Calculated properties

rev-vdW-DF2 run on H2 on the (0001) surface of ruthenium precovered with 5.9 iodine atoms per nm², supercell area of 1.02 nm² (remark: this method missed its lab check on clean surfaces) finished: E_ad (negative = bound) = -0.50 eV
rev-vdW-DF2 run on WOCl4 on unpassivated, bare W(110), not dissociated, surface concentration 0.88E14 cm-2 (remark: the same calculation in r2SCAN+rVV10 missed its lab check; partly dissociated, with a bond stretched by over 18%; at best metastable, as a reacted form is lower in r2SCAN+rVV10) finished: energy of adsorption, negative when adsorption is favorable = -4.74 eV
rev-vdW-DF2//r2SCAN+rVV10 run on XeF2 on a-Si3N4 with 4.3 NH2 and 4.3 NH per nm², not dissociated, surface concentration 0.86E14 cm-2 (remark: not checked against measurements; one small patch, and a learned potential made the glass; the surface is metastable, as it has a lower form; at best metastable, as a reacted form is lower in r2SCAN+rVV10) finished: energy of adsorption, negative when adsorption is favorable = -0.42 eV
r2SCAN+rVV10//rev-vdW-DF2 run on Al(CH3)3 adsorbed on Al-terminated θ-CuAl2(001) precovered with 2.2 acac per nm², 1.83 nm² cell, acac: acetylacetonate (remark: the same calculation in rev-vdW-DF2 missed its lab check on clean surfaces; the layer has a lower arrangement that the search missed) finished: E_ad (negative = bound) = -0.50 eV
rev-vdW-DF2//r2SCAN+rVV10 run on NEt3 adsorbed on amorphous SiO2 with 4.1 OH per nm², not dissociated, surface concentration 0.69E14 cm-2 (remark: the same calculation in r2SCAN+rVV10 missed its lab check; one small patch, and a learned potential made the glass; the surface is metastable, as it has a lower form; at best metastable, as a reacted form is lower in r2SCAN+rVV10) finished: energy of adsorption, negative when adsorption is favorable = -0.97 eV
HSE06-D3//r2SCAN+rVV10 run on SiH2 on the Si(100)-(2×1):Cl surface, one Cl on every dimer atom, not dissociated, surface concentration 0.85E14 cm-2 (remark: not checked against measurements; at best metastable, as a reacted form is lower in r2SCAN+rVV10) finished: energy of adsorption, negative when adsorption is favorable = -1.09 eV
HSE06-D3//r2SCAN+rVV10 run on HNMe2 adsorbed on a free monolayer of WS2, not dissociated, surface concentration 0.72E14 cm-2 (remark: not checked against measurements) finished: energy of adsorption, negative when adsorption is favorable = -0.47 eV
ωB97M-V//r2SCAN+rVV10 run on atomic Cl adsorbed on a free monolayer of WSe2, coverage 0.66 per nm² (remark: not checked against measurements) finished: energy of adsorption, negative when adsorption is favorable = -0.60 eV, adsorption energy E_ads, with ½ E(Cl2) as the adsorbate reference = 0.65 eV
HSE06-D3//r2SCAN+rVV10 run on HF adsorbed on 4H-SiC(0001), with one OH on each top Si atom, coverage 1.02 per nm², intact (remark: not checked against measurements; an idealized termination) finished: energy of adsorption, negative when adsorption is favorable = -0.47 eV
r2SCAN+rVV10 run on HfCl4 on Ge(111) whose top Ge atoms each carry one H, not dissociated, surface concentration 0.80E14 cm-2 (remark: not checked against measurements) finished: energy of adsorption, negative when adsorption is favorable = -0.42 eV
ωB97M-V//r2SCAN+rVV10 run on Ta(NMe2)5 adsorbed on hydroxylated monoclinic ZrO2(-111), with 4.5 bridging OH per nm², not dissociated, surface concentration 0.75E14 cm-2 (remark: not checked against measurements; at best metastable, as a reacted form is lower in r2SCAN+rVV10; a bond of the surface opens) finished: energy of adsorption, negative when adsorption is favorable = -1.56 eV
rev-vdW-DF2//r2SCAN+rVV10 run on SF6 on an initially clean, non-crystalline InGaZnO4 surface, not dissociated, surface concentration 0.86E14 cm-2 (remark: not checked against measurements; one small patch, and a learned potential made the glass) finished: energy of adsorption, negative when adsorption is favorable = -0.28 eV
ωB97M-V//r2SCAN+rVV10 run on Hf(NMe2)4 adsorbed on Si0.5Ge0.5(100)-(2×1), with one H on each dimer atom, not dissociated, surface concentration 0.82E14 cm-2 (remark: not checked against measurements; one random arrangement of the alloy) finished: energy of adsorption, negative when adsorption is favorable = -0.81 eV
ωB97M-V//r2SCAN+rVV10 run on C2H4 on the hydroxylated (001) facet of anatase-phase TiO2 carrying 4.7 terminal OH groups per nm², not dissociated, surface concentration 0.78E14 cm-2 (remark: not checked against measurements; the real surface's reconstruction is left out) finished: energy of adsorption, negative when adsorption is favorable = -0.36 eV
HSE06-D3//r2SCAN+rVV10 run on Mo(CO)6 adsorbed on amorphous Si2N2O with 1.7 NH2, 3.4 OH and 3.4 NH per nm², coverage 0.85 per nm², intact (remark: not checked against measurements; one small patch, and a learned potential made the glass; the surface is metastable, as it has a lower form) finished: energy of adsorption, negative when adsorption is favorable = -0.70 eV
RPBE//rev-vdW-DF2 run on HI* on Co/Si-terminated CoSi(100) (remark: the same calculation in rev-vdW-DF2 missed its lab check) finished: E_ad (negative = bound) = -0.26 eV
ωB97M-V//r2SCAN+rVV10 run on butanal adsorbed on bare α-MoO3(010), not dissociated, surface concentration 0.77E14 cm-2 finished: energy of adsorption, negative when adsorption is favorable = -0.50 eV
RPA@PBEsol//r2SCAN+rVV10 run on SiH4 adsorbed on diamond(111), with one H on each top C atom, coverage 1.14 per nm², intact (remark: not checked against measurements) finished: energy of adsorption, negative when adsorption is favorable = -0.11 eV
ωB97M-V//r2SCAN+rVV10 run on acetic acid adsorbed on AlN(0001), with NH2 on three in four of the top Al atoms and NH3 on the rest, not dissociated, surface concentration 1.00E14 cm-2 (remark: not checked against measurements; the slab has an unscreened polarization field; at best metastable, as a reacted form is lower in r2SCAN+rVV10) finished: energy of adsorption, negative when adsorption is favorable = -0.57 eV
rev-vdW-DF2 run on SiCl3CH3 adsorbate on NiSi2(111), Si-terminated (remark: this method missed its lab check) finished: E_ad (negative = bound) = -0.41 eV, ΔE_form (ref. CH4(g), SiH4(g), HCl(g), H2(g)) = -2.79 eV
RPBE//rev-vdW-DF2 run on MoOCl4 on the (110) surface of molybdenum precovered with 5.3 oxygen atoms per nm², supercell area of 1.12 nm² (remark: the same calculation in rev-vdW-DF2 missed its lab check on clean surfaces; the layer rearranges into a higher form than its reference, and a lower one may exist; an adsorbed state may be short-lived; it may split as it lands) finished: E_ad (negative = bound) = -2.55 eV, coverage-induced change in adsorption energy from the clean surface (positive if weaker) = 1.33 eV
RPBE//rev-vdW-DF2 run on CH3NC(CH3)NCH2 on the (111) surface of nickel (remark: the same calculation in rev-vdW-DF2 missed its lab check) finished: E_ad (negative = bound) = -1.01 eV, formation energy taking CH4(g), NH3(g) and H2(g) as reference states = 5.77 eV
r2SCAN+rVV10//rev-vdW-DF2 run on CO2 on (110)-oriented tetragonal MoSi2 with a mixed Mo/Si terminating layer (remark: the same calculation in rev-vdW-DF2 missed its lab check) finished: E_ad (negative = bound) = -1.12 eV, formation energy taking H2O(g), CH4(g) and H2(g) as reference states = 1.21 eV
r2SCAN+rVV10//rev-vdW-DF2 run on Al(CH3)2I adsorbate on Al3Ta(110), Al-terminated (remark: the same calculation in rev-vdW-DF2 missed its lab check; some starts fell apart, so it may be short-lived) finished: E_ad (negative = bound) = -1.78 eV, formation energy taking Al(s), CH4(g), HI(g) and H2(g) as the reference states = -1.45 eV